Calculated properties

formula & system & theory & remark & isotropic part of the ¹³⁹La hyperfine tensor [MHz] & lanthanum-139 axial hyperfine parameter b (with A∥ = a + 2b) [MHz] \\
\hline
sapphire (Al2O3) & pair made of Zr incorporated on the Al sublattice and La incorporated on the Al sublattice, charge 0, spin 1/2, about C3 symmetry, nucleus: La with 9 O at 2.15 to 2.95 Å, part of the defect, 3.04 Å from the atom with the most spin & r2SCAN on HSE06 geometries & hardly checked against measurements for such a metal; the isotropic part lacks core polarization & 18.5 & 4.58 \\